Simulation summary

crystal, system, functional, remark, result
oxidation of the Ge–Si bond in GeH2(SiH3)-SiH3 (a cluster model of SiGe) by aqueous H2O2 in the presence of H3O⁺, "3 further explicit waters, etchant at 1 mol/L, its parts already together, one-step oxidation", ωB97M-V/SMD//B3LYP-D4, this method missed its lab check, "G_rel of the reactant complex (RC) at 25 °C, with the infinitely separated reactants set to zero 24.1 kJ mol⁻¹; ΔG of the product complex vs. separated reactants (25 °C) -407.1 kJ mol⁻¹"
the aqueous cleavage of the Si-H bond of SiH(SiH3)2-H (a cluster model of silicon) by HF with H3O⁺, "3 further explicit waters, etchant at 1 mol/L, its parts already together, direct path with no adduct", PBE0-D3(BJ)/SMD//B3LYP-D4, this method missed its lab check, "G_rel of the reactant complex (RC) at 25 °C, with the infinitely separated reactants set to zero 29.7 kJ mol⁻¹; transition-state Gibbs energy with respect to the separated reactants at 25 °C (Si-F bond forming, Si-H bond breaking, 3 hydrogen transfers) 99.1 kJ mol⁻¹; ΔG of the product complex vs. separated reactants (25 °C) -16.3 kJ mol⁻¹"
the aqueous cleavage of the Ge-O bond of Ge(OH)F2-OGe(OH)3 (a cluster model of GeO2) by H2O2 (keeping its O-O bond), "3 further explicit waters, etchant at 1 mol/L, associative path", ωB97M-V/C-PCM//B3LYP-D4, this method missed its lab check, "G_rel of the reactant complex (RC) at 25 °C, with the infinitely separated reactants set to zero 16.1 kJ mol⁻¹; G_rel of the 1st TS (forming Ge–O bond, 25 °C, zero at separated reactants) 19.3 kJ mol⁻¹; ΔG(INT1, adduct) at 25 °C relative to separated reactants 8.0 kJ mol⁻¹; Gibbs free energy of TS2 (Ge–O bond formation) relative to the separated reactants at 25 °C 23.8 kJ mol⁻¹; G_rel of intermediate 2 (adduct, 25 °C, reference: reactants at infinite separation) 9.5 kJ mol⁻¹; ΔG‡ for H transfer via TS3 measured from the separated reactants at 25 °C 14.1 kJ mol⁻¹"
aqueous-phase oxidation of SiH2(OH)-Ge(GeH3)3 (a cluster representing SiGe) at the Si-Ge bond by the HO2⁻ ion, "3 further explicit waters, etchant at 1 mol/L, multistep oxidation", r2SCAN-D4/SMD//B3LYP-D4, this method missed its lab check, "G_rel of the reactant complex (RC) at 25 °C, with the infinitely separated reactants set to zero -13.1 kJ mol⁻¹; G_rel of the 1st TS (forming Si–O bond, 25 °C, zero at separated reactants) 19.1 kJ mol⁻¹; Gibbs free energy of the intermediate (adduct) relative to the separated reactants at 25 °C -12.4 kJ mol⁻¹; relative free energy ΔG of transition state 2 (H transfer accompanying Ge–O formation and rupture of Si–Ge and O–O) at 25 °C with the separated reactants taken as zero -23.3 kJ mol⁻¹; ΔG of the product complex vs. separated reactants (25 °C) -437.7 kJ mol⁻¹"
the aqueous cleavage of the Si-N bond of Si(NH2)3-NH2 (a cluster model of silicon nitride) by water (helped by F⁻), "3 further explicit waters, etchant at 1 mol/L, associative path", LC-ωPBE-D3(BJ)/SMD//B3LYP-D4, this method missed its lab check, "G_rel of the reactant complex (RC) at 25 °C, with the infinitely separated reactants set to zero 22.0 kJ mol⁻¹; G_rel of the 1st TS (forming Si–O bond, 25 °C, zero at separated reactants) 92.1 kJ mol⁻¹; Gibbs free energy of the intermediate (adduct) relative to the separated reactants at 25 °C 9.6 kJ mol⁻¹; ΔG of TS2 vs. separated reactants (Si–N cleavage, 25 °C) 27.8 kJ mol⁻¹; ΔG of the product complex vs. separated reactants (25 °C) -24.3 kJ mol⁻¹"
"aqueous cleavage of the Si-C bond of Si(OH)3-C≡CH (a cluster model of a low-k film, as made or after a plasma) by HF2⁻", "3 further explicit waters, etchant at 1 mol/L, associative path", LC-ωPBE-D3(BJ)/SMD//B3LYP-D4, this method missed its lab check, "G_rel of the reactant complex (RC) at 25 °C, with the infinitely separated reactants set to zero 9.2 kJ mol⁻¹; G_rel of the 1st TS (forming Si–F bond, 25 °C, zero at separated reactants) 51.8 kJ mol⁻¹; ΔG(INT1, adduct) at 25 °C relative to separated reactants 29.6 kJ mol⁻¹; Gibbs energy of the second transition state relative to the separated reactants (Si-C breaks, 25 °C) 70.3 kJ/mol; relative Gibbs energy ΔG of INT2 (bond cleaved, incoming group bound to the central atom, 25 °C, separated reactants as zero) 41.7 kJ mol⁻¹; ΔG(TS3, 2 H transfers) vs. separated reactants at 25 °C 47.1 kJ mol⁻¹"
reaction of the SiO2 model cluster Si(OSiH3)3-OH with HF2⁻ and NH4⁺ in water that breaks the Si–O bond, "3 further explicit waters, etchant at 1 mol/L, its parts already together, associative path", r2SCAN-D4/SMD//B3LYP-D4, this method missed its lab check, "G_rel of the reactant complex (RC) at 25 °C, with the infinitely separated reactants set to zero 19.2 kJ mol⁻¹; G_rel of the 1st TS (forming Si–F bond, 25 °C, zero at separated reactants) 45.3 kJ mol⁻¹; ΔG(INT1, adduct) at 25 °C relative to separated reactants 34.1 kJ mol⁻¹; free energy of the hydrogen-transfer transition state TS2 with respect to the isolated reactants at 25 °C 35.4 kJ mol⁻¹; G_rel of intermediate 2 (adduct, 25 °C, reference: reactants at infinite separation) 25.6 kJ mol⁻¹; Gibbs free energy of TS3 (Si-O bond cleavage) relative to the separated reactants at 25 °C 47.7 kJ mol⁻¹"
H3PO4 attack on a Si(OH)3-NHBH2 cluster representing SiBN with Si–N bond rupture in aqueous medium, "3 further explicit waters, etchant at 1 mol/L, direct path with no adduct", ωB97M-V/SMD//B3LYP-D4, this method missed its lab check, "G_rel of the reactant complex (RC) at 25 °C, with the infinitely separated reactants set to zero 18.3 kJ mol⁻¹; ΔG(separated reactants → TS, 25 °C) for concerted Si–O formation and Si–N cleavage 99.5 kJ mol⁻¹; ΔG of the product complex vs. separated reactants (25 °C) -27.8 kJ mol⁻¹"
rupture of the Si–N bond of Si(NHSiH3)2F-NHSiH3 (a molecular model of silicon nitride) by a water molecule aided by the H2PO4⁻ anion under aqueous conditions, "3 further explicit waters, etchant at 1 mol/L, associative path", ωB97M-V/C-PCM//B3LYP-D4, this method missed its lab check, "G_rel of the reactant complex (RC) at 25 °C, with the infinitely separated reactants set to zero 28.4 kJ mol⁻¹; G_rel of the 1st TS (forming Si–O bond, 25 °C, zero at separated reactants) 52.8 kJ mol⁻¹; ΔG(INT1, adduct) at 25 °C relative to separated reactants 44.8 kJ mol⁻¹; free energy of the hydrogen-transfer transition state TS2 with respect to the isolated reactants at 25 °C 47.3 kJ mol⁻¹; G_rel of intermediate 2 (adduct, 25 °C, reference: reactants at infinite separation) 41.1 kJ mol⁻¹; ΔG‡ for H transfer via TS3 measured from the separated reactants at 25 °C 50.4 kJ mol⁻¹"
aqueous cleavage of the Si-O bond of Si(CH3)3-OSi(OH)3 (a cluster model of a silylated oxide or low-k film) by HF, "3 further explicit waters, etchant at 1 mol/L, associative path", DLPNO-CCSD(T)/CBS//B3LYP-D4 plus ωB97M-V/SMD solvation, this method missed its lab check, "G_rel of the reactant complex (RC) at 25 °C, with the infinitely separated reactants set to zero 23.3 kJ mol⁻¹; Gibbs free energy of the intermediate (adduct) relative to the separated reactants at 25 °C 126.6 kJ mol⁻¹; ΔG of the product complex vs. separated reactants (25 °C) 13.9 kJ mol⁻¹"
OH⁻ attack on a SiH(GeH3)F-GeH3 cluster representing SiGe with Si–Ge bond rupture in aqueous medium, "3 further explicit waters, etchant at 1 mol/L, associative path", LC-ωPBE-D3(BJ)/SMD//B3LYP-D4, this method missed its lab check, "G_rel of the reactant complex (RC) at 25 °C, with the infinitely separated reactants set to zero 41.1 kJ mol⁻¹; ΔG(INT1, adduct) at 25 °C relative to separated reactants -14.8 kJ mol⁻¹; ΔG of TS2 vs. separated reactants (Si–Ge cleavage, 25 °C) 7.6 kJ mol⁻¹; relative Gibbs energy ΔG of INT2 (bond cleaved, incoming group bound to the central atom, 25 °C, separated reactants as zero) 0.3 kJ mol⁻¹; ΔG‡ for H transfer via TS3 measured from the separated reactants at 25 °C 0.4 kJ mol⁻¹; ΔG of the product complex vs. separated reactants (25 °C) -92.0 kJ mol⁻¹"
the aqueous cleavage of the Si-H bond of SiH(GeH3)F-H (a cluster model of SiGe) by HF, "3 further explicit waters, etchant at 1 mol/L, associative path", r2SCAN-D4/SMD//B3LYP-D4, this method missed its lab check, "G_rel of the reactant complex (RC) at 25 °C, with the infinitely separated reactants set to zero 29.0 kJ mol⁻¹; G_rel of the 1st TS (forming Si–F bond, 25 °C, zero at separated reactants) 28.0 kJ mol⁻¹; Gibbs free energy of the intermediate (adduct) relative to the separated reactants at 25 °C 25.2 kJ mol⁻¹; Gibbs free energy of TS2 (Si–H bond cleavage with H transfer) relative to the separated reactants at 25 °C 45.0 kJ mol⁻¹; ΔG of the product complex vs. separated reactants (25 °C) -66.4 kJ mol⁻¹"
HF attack on a Ga(OH)2(H2O)-PH2 cluster representing GaP with Ga–P bond rupture in aqueous medium, "4 further explicit waters, etchant at 1 mol/L, a path on which the metal first binds the new group", PBE0-D3(BJ)/SMD//B3LYP-D4, this method missed its lab check; includes the metal's uptake of water; the metal may hold too few waters, "G_rel of the reactant complex (RC) at 25 °C, with the infinitely separated reactants set to zero -17.9 kJ mol⁻¹; ΔG(TS1) vs. separated reactants (H transfer, 25 °C) 25.8 kJ mol⁻¹; Gibbs energy of the first intermediate relative to the separated reactants (with the bond whole and no new group other than water on the metal, 25 °C) 15.9 kJ/mol; Gibbs free energy of TS2 (Ga–F bond formation) relative to the separated reactants at 25 °C 37.3 kJ mol⁻¹; free energy of intermediate 2, with the bond unbroken and a new non-aqua ligand on the metal centre, relative to the isolated reactants at 25 °C -11.6 kJ mol⁻¹; ΔG of the product complex vs. separated reactants (25 °C) -27.5 kJ mol⁻¹"
Si-N bond scission by aqueous H3PO4 in Si(NHSiH3)(OH)2-NHSiH3 (a model cluster for Si3N4), "3 further explicit waters, etchant at 1 mol/L, associative path", LC-ωPBE-D3(BJ)/SMD//B3LYP-D4, this method missed its lab check, "G_rel of the reactant complex (RC) at 25 °C, with the infinitely separated reactants set to zero 20.7 kJ mol⁻¹; G_rel of the 1st TS (forming Si–O bond, 25 °C, zero at separated reactants) 42.9 kJ mol⁻¹; Gibbs free energy of the intermediate (adduct) relative to the separated reactants at 25 °C -1.0 kJ mol⁻¹; ΔG of TS2 vs. separated reactants (Si–N cleavage, 25 °C) 19.4 kJ mol⁻¹; ΔG of the product complex vs. separated reactants (25 °C) -37.9 kJ mol⁻¹"
aqueous cleavage of the Si-O bond of SiH(OH)2-OSiH3 (a cluster model of hydrogen silsesquioxane) by acid hydrolysis with H3O⁺, "3 further explicit waters, etchant at 1 mol/L, associative path", ωB97M-V/SMD//B3LYP-D4, "this method missed its lab check; probably too high, as the hydronium must stay beside the bond", "G_rel of the reactant complex (RC) at 25 °C, with the infinitely separated reactants set to zero 35.3 kJ mol⁻¹; Gibbs free energy of the first transition state (Si-O bond formation and H transfer) relative to the separated reactants at 25 °C 84.0 kJ mol⁻¹; Gibbs free energy of the intermediate (adduct) relative to the separated reactants at 25 °C 79.0 kJ mol⁻¹; G(TS2) − G(separated reactants) for Si–O bond breaking with H transfer at 25 °C 83.5 kJ mol⁻¹; ΔG of the product complex vs. separated reactants (25 °C) 49.0 kJ mol⁻¹"
the aqueous cleavage of the Ge-Ge bond of GeH(OH)2-GeH3 (a cluster model of germanium) by water, "3 further explicit waters, in pure water, direct path with no adduct", PBE0-D3(BJ)/SMD//B3LYP-D4, this method missed its lab check, "G_rel of the reactant complex (RC) at 25 °C, with the infinitely separated reactants set to zero 8.8 kJ mol⁻¹; free energy of the first transition state (Ge–O bond formation, Ge–Ge bond breaking and hydrogen transfer) with respect to the isolated reactants at 25 °C 139.5 kJ mol⁻¹; G_rel of the intermediate after bond scission and attachment of a new group to the center (25 °C, reference: separated reactants) 127.9 kJ mol⁻¹; Gibbs free energy of TS2 (2 H transfers) relative to the separated reactants at 25 °C 135.1 kJ mol⁻¹; ΔG of the product complex vs. separated reactants (25 °C) 16.5 kJ mol⁻¹"
NH3-promoted aqueous-phase hydrolysis of the Si-O linkage in the Si(OSiH3)(OH)2-OSiH3 cluster representing SiO2, "3 further explicit waters, etchant at 1 mol/L, associative path", r2SCAN-D4/SMD//B3LYP-D4, this method missed its lab check, "G_rel of the reactant complex (RC) at 25 °C, with the infinitely separated reactants set to zero -0.6 kJ mol⁻¹; Gibbs free energy of the first transition state (Si-O bond formation and H transfer) relative to the separated reactants at 25 °C 42.3 kJ mol⁻¹; Gibbs free energy of the intermediate (adduct) relative to the separated reactants at 25 °C 28.2 kJ mol⁻¹; ΔG of TS2 vs. separated reactants (Si–O cleavage, 25 °C) 57.4 kJ mol⁻¹; ΔG of the product complex vs. separated reactants (25 °C) 3.6 kJ mol⁻¹"
the aqueous cleavage of the Si-C bond of SiF3-CH3 (a cluster model of a low-k organosilicate) by water, "1 further explicit water, in pure water, associative path", LC-ωPBE-D3(BJ)/SMD//B3LYP-D4, this method missed its lab check, "G_rel of the reactant complex (RC) at 25 °C, with the infinitely separated reactants set to zero 22.4 kJ mol⁻¹; Gibbs energy of the first transition state relative to the separated reactants (2 Si-O bonds form, 25 °C) 71.3 kJ/mol; Gibbs free energy of the intermediate (adduct) relative to the separated reactants at 25 °C 66.9 kJ mol⁻¹; Gibbs free energy of TS2 (Si–C bond cleavage with H transfer) relative to the separated reactants at 25 °C 179.7 kJ mol⁻¹; ΔG of the product complex vs. separated reactants (25 °C) -58.4 kJ mol⁻¹"
reaction of OH⁻(aq) with the low-k SiOCH model cluster Si(OSiH3)2(CH3)-OSiH3 that cleaves the Si–O bond, "3 further explicit waters, etchant at 1 mol/L, associative path", r2SCAN-D4/SMD//B3LYP-D4, this method missed its lab check, "G_rel of the reactant complex (RC) at 25 °C, with the infinitely separated reactants set to zero 39.0 kJ mol⁻¹; G_rel of the 1st TS (forming Si–O bond, 25 °C, zero at separated reactants) 55.1 kJ mol⁻¹; Gibbs free energy of the intermediate (adduct) relative to the separated reactants at 25 °C 26.0 kJ mol⁻¹; ΔG of TS2 vs. separated reactants (Si–O cleavage, 25 °C) 39.5 kJ mol⁻¹; ΔG of the product complex vs. separated reactants (25 °C) -7.8 kJ mol⁻¹"
Si–N bond cleavage by HF together with H3O⁺ in the silicon nitride cluster model Si(NH2)2(OH)-N(SiH3)2 in aqueous solution, "3 further explicit waters, etchant at 1 mol/L, its parts already together, associative path", ωB97M-V/SMD//B3LYP-D4, this method missed its lab check, "G_rel of the reactant complex (RC) at 25 °C, with the infinitely separated reactants set to zero -12.2 kJ mol⁻¹; Gibbs free energy of the first transition state (Si-F bond formation and H transfer) relative to the separated reactants at 25 °C -11.7 kJ mol⁻¹; ΔG(INT1, adduct) at 25 °C relative to separated reactants -46.2 kJ mol⁻¹; Gibbs free energy of TS2 (2 H transfers) relative to the separated reactants at 25 °C -45.3 kJ mol⁻¹; G_rel of intermediate 2 (adduct, 25 °C, reference: reactants at infinite separation) -96.9 kJ mol⁻¹; ΔG‡ for Si-O bond formation via TS3 measured from the separated reactants at 25 °C -79.4 kJ mol⁻¹"
Si-H bond oxidation by aqueous peracetic acid (Si cluster model Si(SiH3)(OH)2-H), "3 further explicit waters, etchant at 1 mol/L, multistep oxidation", ωB97M-V/SMD//B3LYP-D4, this method missed its lab check, "G_rel of the reactant complex (RC) at 25 °C, with the infinitely separated reactants set to zero 13.3 kJ mol⁻¹; ΔG‡(TS1) relative to separated reactants (Si–O formation + 3 H transfers, 25 °C) 70.4 kJ mol⁻¹; ΔG(INT1, adduct) at 25 °C relative to separated reactants 55.4 kJ mol⁻¹; G_rel of intermediate 2 (adduct, 25 °C, reference: reactants at infinite separation) 37.4 kJ mol⁻¹; Gibbs energy of the third transition state relative to the separated reactants (H-O forms, Si-H breaks, O-O breaks and 3 H transfers, 25 °C) 103.1 kJ/mol; ΔG of the product complex vs. separated reactants (25 °C) -438.4 kJ mol⁻¹"
oxidation of the Si–Ge bond in Si(GeH3)(OH)2-GeH3 (a cluster model of SiGe) by aqueous H2O2 in the presence of H3O⁺, "3 further explicit waters, etchant at 1 mol/L, its parts already together, multistep oxidation", r2SCAN-D4/SMD//B3LYP-D4, this method missed its lab check, "G_rel of the reactant complex (RC) at 25 °C, with the infinitely separated reactants set to zero 1.2 kJ mol⁻¹; ΔG‡(TS1) relative to separated reactants (Si–O formation + 2 H transfers, 25 °C) 48.4 kJ mol⁻¹; Gibbs free energy of the intermediate (adduct) relative to the separated reactants at 25 °C 40.4 kJ mol⁻¹; relative free energy ΔG of transition state 2 (H transfer accompanying Ge–O formation and rupture of Si–Ge and O–O) at 25 °C with the separated reactants taken as zero 37.6 kJ mol⁻¹; ΔG of the product complex vs. separated reactants (25 °C) -465.4 kJ mol⁻¹"
H3PO4 attack on a Si(OSiH3)(OH)F-OSiH3 cluster representing SiO2 with Si–O bond rupture in aqueous medium, "3 further explicit waters, etchant at 1 mol/L, associative path", r2SCAN-D4/SMD//B3LYP-D4, this method missed its lab check, "G_rel of the reactant complex (RC) at 25 °C, with the infinitely separated reactants set to zero 5.7 kJ mol⁻¹; ΔG(INT1, adduct) at 25 °C relative to separated reactants 31.2 kJ mol⁻¹; free energy of the hydrogen-transfer transition state TS2 with respect to the isolated reactants at 25 °C 43.8 kJ mol⁻¹; G_rel of intermediate 2 (adduct, 25 °C, reference: reactants at infinite separation) 48.9 kJ mol⁻¹; Gibbs free energy of TS3 (Si-O bond cleavage) relative to the separated reactants at 25 °C 51.8 kJ mol⁻¹; ΔG of the product complex vs. separated reactants (25 °C) 23.4 kJ mol⁻¹"
oxidative attack of H2O2 on the Si–Si bond of Si(OH)3–SiH3 (a cluster representing silicon) in water, "2 further explicit waters, etchant at 1 mol/L, multistep oxidation", LC-ωPBE-D3(BJ)/SMD//B3LYP-D4, this method missed its lab check, "G_rel of the reactant complex (RC) at 25 °C, with the infinitely separated reactants set to zero 18.0 kJ mol⁻¹; ΔG(INT1, adduct) at 25 °C relative to separated reactants 83.6 kJ mol⁻¹; G_rel of intermediate 2 (adduct, 25 °C, reference: reactants at infinite separation) 59.4 kJ mol⁻¹; Gibbs energy of the third transition state relative to the separated reactants (Si-O forms, Si-Si breaks, O-O breaks and H transfer, 25 °C) 113.5 kJ/mol; ΔG of the product complex vs. separated reactants (25 °C) -525.2 kJ mol⁻¹"